Calculated properties

| crystal | symmetry | case | functional | remark | result |
|---|---|---|---|---|---|
| SiO2(101) (α-cristobalite, single SiOH: 4.9 nm⁻²) | - | O atom (in H5O3Si2; bonded to H and O; accepting an H bond from O, donating an H bond to O) of the adsorbed product of the step O-SiH2(SiH3)* + O3 → O-SiH(SiH3)(OOOH)* (earlier: Si3H8 binds at O-H and loses SiH3 as SiH4), surface coverage 0.61 nm⁻² | r2SCAN ΔSCF on r2SCAN+rVV10 geometries | its lab check passed, but had no case like this; the product may have lower forms | initial-state term of ΔEB(O 1s) relative to the substrate line 1.60 eV |
| beta-Ga2O3 | C2/m | F on O's site next to Li on Ga's site, charge -1, on the O site with 3 Ga at 1.84 to 1.94 Å and the Ga site with 4 O at 1.84 to 1.87 Å, atom: Li with 3 O at 1.84 to 1.90 Å and 1 F at 1.98 Å, part of the defect | PBEsol ΔSCF on r2SCAN geometries | such values missed their lab check, which had only other elements | ΔEB(Li 1s) relative to Li_Ga (q = -2) 0.11 eV |
| fully passivated Si(100)-2×1 with one NH2 on each dimer atom along one side of the row and one H on each along the other | - | band of the rock of NH2 bonded to Hf and Si (mixed with the twist of NH2 bonded to Hf and Si; one mode per cell) at the reacting site after the step N-H* + Hf(NEtMe)4 → N-Hf(NEtMe)3* + HNEtMe, cell area 1.2 nm² | PBEsol | not checked against measurements; the product may have lower forms; rough, from few k-points | in-plane IR intensity per cell (x + y) 59 km/mol |
| dinickel silicide | Pnma | vacancy-assisted Zn migration, substitutional on the Ni site, paired with a Ni vacancy, b < a < c setting, chemical potentials limited by the elemental phases or spontaneous vacancy formation, competing compounds neglected | PBEsol on r2SCAN geometries | the same calculation in r2SCAN missed its lab check; diffusion in real samples may be far faster | activation energy for diffusion including vacancy formation in the nickel-rich limit 2.39 eV; activation energy for diffusion including vacancy formation in the silicon-rich limit 1.45 eV |